{"formula": "YbPtGe (010)", "sg": "Pnma", "case": "thickness t = 8.7 Å", "xc": "r²SCAN", "mean nearest-neighbor separation [Å]": 2.664, "height difference between the highest and lowest nuclei in the film [Å]": 6.814, "shortest interatomic distance [Å]": 2.500}
{"formula": "D019 Fe3Ge (10-11)", "case": "thickness t = 6.0 Å", "xc": "GGA-PBEsol", "mean nearest-neighbor separation [Å]": 2.397, "height difference between the highest and lowest nuclei in the film [Å]": 5.102, "shortest interatomic distance [Å]": 2.366}
{"formula": "Co2Ge3 (010)", "sg": "C2/c", "case": "thickness t = 7.4 Å", "xc": "r²SCAN", "mean nearest-neighbor separation [Å]": 2.246, "height difference between the highest and lowest nuclei in the film [Å]": 5.250, "shortest interatomic distance [Å]": 2.215}
{"formula": "PtNi2 (001)", "sg": "I41/amd", "case": "thickness t = 22.0 Å", "xc": "GGA-PBEsol", "mean nearest-neighbor separation [Å]": 2.519, "height difference between the highest and lowest nuclei in the film [Å]": 20.03, "shortest interatomic distance [Å]": 2.457}
{"formula": "LaCoAl (100)", "sg": "P21/c", "case": "thickness t = 9.4 Å", "xc": "r²SCAN", "mean nearest-neighbor separation [Å]": 2.305, "height difference between the highest and lowest nuclei in the film [Å]": 7.628, "shortest interatomic distance [Å]": 2.223}
{"formula": "RbSrSb", "sg": "P4/nmm", "case": "(101) surface, 9.3 Å film", "xc": "HSE", "mean nearest-neighbor separation [Å]": 3.443, "height difference between the highest and lowest nuclei in the film [Å]": 7.380, "shortest interatomic distance [Å]": 3.274}
{"formula": "Sr2AuAl (11-20)", "sg": "R3m", "case": "thickness t = 4.5 Å", "xc": "r²SCAN", "mean nearest-neighbor separation [Å]": 2.811, "height difference between the highest and lowest nuclei in the film [Å]": 2.747, "shortest interatomic distance [Å]": 2.523}
{"formula": "Sr2Pd2In3 (001)", "sg": "C2/m", "case": "thickness t = 13.9 Å", "xc": "r²SCAN", "mean nearest-neighbor separation [Å]": 2.862, "height difference between the highest and lowest nuclei in the film [Å]": 12.72, "shortest interatomic distance [Å]": 2.738}
{"formula": "Ti4ZnGeC2", "sg": "P-6m2", "case": "(11-20) surface, 6.1 Å film", "xc": "r²SCAN", "mean nearest-neighbor separation [Å]": 2.151, "height difference between the highest and lowest nuclei in the film [Å]": 4.608, "shortest interatomic distance [Å]": 1.962}
{"formula": "Ta2W5 (0001)", "sg": "R-3m", "case": "thickness t = 6.4 Å", "xc": "r²SCAN", "mean nearest-neighbor separation [Å]": 2.651, "height difference between the highest and lowest nuclei in the film [Å]": 5.102, "shortest interatomic distance [Å]": 2.551}
{"formula": "Y4Ag2InGa (11-20)", "sg": "R-3m", "case": "thickness t = 5.1 Å", "xc": "r²SCAN", "mean nearest-neighbor separation [Å]": 2.980, "height difference between the highest and lowest nuclei in the film [Å]": 2.891, "shortest interatomic distance [Å]": 2.894}
{"formula": "ErCuGe (11-20)", "sg": "P63mc", "case": "thickness t = 4.2 Å", "xc": "GGA-PBEsol", "mean nearest-neighbor separation [Å]": 2.501, "height difference between the highest and lowest nuclei in the film [Å]": 2.151, "shortest interatomic distance [Å]": 2.440}
{"formula": "Rb2AgNbS4 (010)", "sg": "Fddd", "case": "thickness t = 6.8 Å", "xc": "HSE", "mean nearest-neighbor separation [Å]": 2.549, "height difference between the highest and lowest nuclei in the film [Å]": 5.279, "shortest interatomic distance [Å]": 2.262}
{"formula": "V2TiO5 (001)", "sg": "Cmcm", "case": "thickness t = 14.6 Å", "xc": "HSE", "mean nearest-neighbor separation [Å]": 1.893, "height difference between the highest and lowest nuclei in the film [Å]": 12.89, "shortest interatomic distance [Å]": 1.765}
{"formula": "Ti6MoCu", "sg": "I4/mmm", "case": "(100) surface, 6.4 Å film", "xc": "r²SCAN", "mean nearest-neighbor separation [Å]": 2.619, "height difference between the highest and lowest nuclei in the film [Å]": 4.214, "shortest interatomic distance [Å]": 2.556}
{"formula": "Hf2PdGe2 (100)", "sg": "P4/mbm", "case": "thickness t = 13.1 Å", "xc": "r²SCAN", "mean nearest-neighbor separation [Å]": 2.597, "height difference between the highest and lowest nuclei in the film [Å]": 12.09, "shortest interatomic distance [Å]": 2.473}
{"formula": "BaIn2Te4 (100)", "sg": "I422", "case": "thickness t = 12.7 Å", "xc": "HSE", "mean nearest-neighbor separation [Å]": 2.918, "height difference between the highest and lowest nuclei in the film [Å]": 11.81, "shortest interatomic distance [Å]": 2.797}
{"formula": "EuPd3", "case": "thin (111)-oriented layer, ca. 7 Å thick, outermost europium exchanged for scandium", "xc": "GGA-PBEsol", "mean nearest-neighbor separation [Å]": 2.772, "out-of-plane distance between the outermost atoms [Å]": 4.551, "shortest interatomic distance between a substituted site and the remainder of the film [Å]": 2.708}
{"formula": "Ca2NiCuSn4 (010)", "sg": "Amm2", "case": "thickness t = 10.9 Å", "xc": "r²SCAN", "mean nearest-neighbor separation [Å]": 2.697, "height difference between the highest and lowest nuclei in the film [Å]": 9.410, "shortest interatomic distance [Å]": 2.451}
{"formula": "Fe5Zn (010)", "sg": "Cmmm", "case": "thickness t = 17.8 Å", "xc": "GGA-PBEsol", "mean nearest-neighbor separation [Å]": 2.415, "height difference between the highest and lowest nuclei in the film [Å]": 15.99, "shortest interatomic distance [Å]": 2.362}
{"formula": "CoNi2 (010)", "sg": "C2/c", "case": "thickness t = 11.0 Å", "xc": "r²SCAN", "mean nearest-neighbor separation [Å]": 2.405, "height difference between the highest and lowest nuclei in the film [Å]": 9.770, "shortest interatomic distance [Å]": 2.380}
{"formula": "TaVRuAl (110)", "sg": "F-43m", "case": "thickness t = 8.7 Å", "xc": "r²SCAN", "mean nearest-neighbor separation [Å]": 2.596, "height difference between the highest and lowest nuclei in the film [Å]": 6.779, "shortest interatomic distance [Å]": 2.539}
{"formula": "chalcopyrite CuGaTe2 (110)", "case": "thickness t = 6.4 Å", "xc": "GGA-PBEsol", "mean nearest-neighbor separation [Å]": 2.533, "height difference between the highest and lowest nuclei in the film [Å]": 4.819, "shortest interatomic distance [Å]": 2.498}
{"formula": "Ca2HfIr3", "sg": "P63/mmc", "case": "(10-10) surface, 14.7 Å film", "xc": "r²SCAN", "mean nearest-neighbor separation [Å]": 2.729, "height difference between the highest and lowest nuclei in the film [Å]": 13.57, "shortest interatomic distance [Å]": 2.558}